We ran r2SCAN meta-GGA on EuGa2Al2 [I4/mmm] and found that its relative area of the {001} form in the equilibrium morphology is 1 %.
When the F/Si2/H stack (strain −1%, 1.5e13 holes/cm²) is calculated with VASP (PBE, rigid bands), the energy-gap Stark shift is 21 meV.
We ran r2SCAN meta-GGA on a (0001)-oriented surface of Er3Pt2 [P-3m1, trigonal] and found that its E_vac − E_F is 2.51 eV.
When a (10-12)-oriented surface of LiBaAs [P-6m2, hexagonal] is calculated with r2SCAN+rVV10 (remark: may be polar), the E_surf is 0.74 J/m^2.
When the (110) surface of Nb2WTc [Fm-3m] is calculated with r2SCAN+rVV10, the E_surf is 3.29 J/m^2.
We ran Quantum ESPRESSO (PBE, equivalent core) on F–Si(O)–O–Si–H dimers and found that its ΔE_B(O 1s) is -0.40 eV, its Si 2p binding energy shift of the left atom is 2.45 eV and its Si 2p chemical shift for the right-hand atom is 1.18 eV.
We ran HSE (25% exact exchange in Si, 33% in Ge) defect energies with mass action on 10^19.4 cm⁻³ B-doped silicon grown at a temperature of 900 °C (remark: an upper limit) and found that its log₁₀ of the concentration of compensating charges in cm⁻³ is 12.
We ran r2SCAN+rVV10 on Pb3Ti7O20 [Cmmm] and found that its volume is 11.3 Å3/atom.